Calculations on rhombohedral Ru4IrSi5 [#166] with DFT-r2SCAN yield a crystal density of 9.75 g/cc, an E_hull (compound itself excluded from the hull) of 108 meV/atom, a cohesive energy of 6.13 eV per atom and a DOS at the Fermi level of 0.49 per eV per atom.

Calculations on triclinic BaZn3(NH2)3F5 [#1] with DFT-r2SCAN yield a crystal density of 3.36 g/cc, an E_hull (compound itself excluded from the hull) of 90 meV/atom and a cohesive energy of 3.67 eV per atom.

Calculations on NaSr7O7F [P213] with DFT-PBEsol yield a crystal density of 4.78 g/cc.

With DFT-r2SCAN, we obtain for Ba7LaCo3FeMo4O24 [R3m] a crystal density of 6.69 g/cc, an E_hull (compound itself excluded from the hull) of 26 meV/atom, a cohesive energy of 5.75 eV per atom and a DOS at the Fermi level of 0.11 per eV per atom.

With r2SCAN+rVV10, we obtain for orthorhombic Mg2In3As3Te2 [#44] a crystal density of 4.82 g/cc, an E_hull (compound itself excluded from the hull) of 36 meV/atom and a cohesive energy of 3.17 eV per atom.

With DFT-r2SCAN, we obtain for rhombohedral Y4Rh3Pt9 [#166] a crystal density of 13.94 g/cc, an E_hull (compound itself excluded from the hull) of 42 meV/atom, a cohesive energy of 6.15 eV per atom and a DOS at the Fermi level of 0.72 per eV per atom.

With DFT-r2SCAN, we obtain for monoclinic TbP5O14 [#14] a crystal density of 3.58 g/cc and an E_hull (compound itself excluded from the hull) of -25 meV/atom.

With DFT-r2SCAN, we obtain for monoclinic TiGe2O6 [#5] a crystal density of 3.55 g/cc, an E_hull (compound itself excluded from the hull) of 82 meV/atom and a cohesive energy of 5.52 eV per atom.